Computed values

formula	functional	valence-band hole effective mass at an angle of 7° to the reciprocal axis a* [mₑ]	hole effective mass at 7° from the c axis [mₑ]	hole effective mass along the b axis [mₑ]
double perovskite Ca2MgWO6	DFT-r2SCAN	6.4	16	20